DFT results

Within r2SCAN+rVV10, Cs2Hg3Ge2S8 (P-1) (at 300 K) is found to have a cubic forces at classical thermal displacements percent of harmonic of 20, a four phonon percent of heat carrying phonons scattering of 23 and a tunnelling percent of conductivity of 27.
Within r2SCAN + SOC, ordered GeTe0.25Se0.75 (R3m) (remark: The undoped crystal's own electrons and holes change the coefficient by 10 μV/K or more up to 10¹⁸ per cm³ at 300 K, up to 10¹⁹ at 600 K and up to 10²⁰ at 900 K, and the second set's often at heavier doping and lower temperature too. Those values hang on the gap, and on giving electrons and holes the same relaxation time. r2SCAN usually makes a gap too narrow. HSE06 gives these bands a gap of 0.21 eV) is found to have a undoped Seebeck coefficient (300 K) of -31 μV/K, a undoped Seebeck coefficient (600 K) of -13 μV/K and a undoped Seebeck coefficient (900 K) of -3 μV/K.
Within r2SCAN + SOC, holes in Ti7Sn3O20 (Cmmm) is found to have a Seebeck coefficient at 600 K (doping 1e+18 per cm³) of 657 μV/K, a Seebeck coefficient at 600 K (doping 1e+19 per cm³) of 459 μV/K, a Seebeck coefficient at 600 K (doping 1e+20 per cm³) of 266 μV/K and a Seebeck coefficient at 600 K (doping 1e+21 per cm³) of 101 μV/K.
PdSiF6 (R-3) (at 300 K) was studied in DFT-r2SCAN, where its median free path (heat carriers) equals 49 nm, its median speed (heat carriers) equals 3.5 km/s and its median lifetime (heat carriers) equals 14 ps.
Within DFT-r2SCAN, Nd2HfS5 (Pnma) (at 600 K) is found to have a cubic forces at classical thermal displacements percent of harmonic of 22, a four phonon percent of heat carrying phonons scattering of 6 and a tunnelling percent of conductivity of 21.
Hole transport in strontium metaniobate (P2_1/c) was studied in HSE06 + SOC (remark: The holes are so heavy that they may hop rather than move in bands, which the calculation assumes), where its Seebeck coefficient at 300 K (doping 1e+18 per cm³) equals 768 μV/K, its Seebeck coefficient at 300 K (doping 1e+19 per cm³) equals 570 μV/K, its Seebeck coefficient at 300 K (doping 1e+20 per cm³) equals 373 μV/K and its Seebeck coefficient at 300 K (doping 1e+21 per cm³) equals 183 μV/K.
Within r2SCAN+rVV10, MgPSe2S (C2/m) is found to have a mean on site force constant (Mg) of 75 N/m, a mean on site force constant (P) of 337 N/m, a mean on site force constant (Se) of 130 N/m and a mean on site force constant (S) of 150 N/m.
SrCuScTe2Se (Cmcm) (at 300 K) was studied in r2SCAN+rVV10, where its median free path (heat carriers) equals 21 nm, its median speed (heat carriers) equals 2.0 km/s and its median lifetime (heat carriers) equals 10 ps.